Calculated properties

Calculations on BiYO$_4$ (#15) with r²SCAN yield a splitting of the top two valence bands of 0.15 eV.

With r²SCAN, we obtain for Zn$_4$OS$_3$ (#215) a splitting of the top two valence bands of 0.00 eV.

With r²SCAN, we obtain for BaNiS2 (Cmcm) a splitting of the top two valence bands of 0.37 eV.

Calculations on ZnSrO$_2$ (#152) with r²SCAN yield a splitting of the top two valence bands of 0.00 eV.

With r²SCAN, we obtain for RbCsSeO$_3$ (#164) a splitting of the top two valence bands of 0.00 eV.

With r2SCAN+rVV10, we obtain for BaAu2SiTe4 (I222) a splitting of the top two valence bands of 0.90 eV.

With r²SCAN, we obtain for ordered Cs$_{0.5}$K$_{0.5}$Au (#38) a splitting of the top two valence bands of 2.42 eV.

With r²SCAN, we obtain for Zn$_2$MgSrF$_8$ (#65) a splitting of the top two valence bands of 0.00 eV.

With r2SCAN+rVV10, we obtain for C$_8$H$_{10}$K$_2$O$_{10}$ (#14) a splitting of the top two valence bands of 0.00 eV.

With r2SCAN+rVV10, we obtain for NaLiTl2Cl8 (I-4) a splitting of the top two valence bands of 0.00 eV.

With r2SCAN+rVV10, we obtain for NdSBr (#14) a splitting of the top two valence bands of 0.00 eV.

With r²SCAN, we obtain for Bi3O4Cl (C2/c) a splitting of the top two valence bands of 0.31 eV.

Calculations on W$_2$InLaBa$_3$O$_{12}$ (#160) with r²SCAN yield a splitting of the top two valence bands of 0.00 eV.

Calculations on Sr10Mg5W3Mo2O30 (I4/m) with r²SCAN yield a splitting of the top two valence bands of 0.00 eV.

Calculations on ZrHf$_2$Ba$_3$O$_9$ (#164) with r²SCAN yield a splitting of the top two valence bands of 0.00 eV.

With r²SCAN, we obtain for Cs2Mg(SO4)2·6H2O (P21/c) a splitting of the top two valence bands of 0.00 eV.

Calculations on RuPSe (#14) with r²SCAN yield a splitting of the top two valence bands of 0.67 eV.

Calculations on BiNa$_2$Cs (#164) with r2SCAN+rVV10 yield a splitting of the top two valence bands of 0.00 eV.

Calculations on AgGa$_2$O$_6$As (#15) with r²SCAN yield a splitting of the top two valence bands of 0.00 eV.

With r2SCAN+rVV10, we obtain for AgNa$_2$AsS$_4$ (#82) a splitting of the top two valence bands of 0.75 eV.

With r2SCAN+rVV10, we obtain for TaLi$_3$S$_4$ (#215) a splitting of the top two valence bands of 0.00 eV.

With r²SCAN, we obtain for BaRh2Ge4S6 (Pbca) a splitting of the top two valence bands of 0.00 eV.

Calculations on Mg$_2$SiTe$_4$ (#62) with r2SCAN+rVV10 yield a splitting of the top two valence bands of 0.01 eV.

With r2SCAN+rVV10, we obtain for Ag$_3$Ce$_2$KS$_6$ (#12) a splitting of the top two valence bands of 0.06 eV.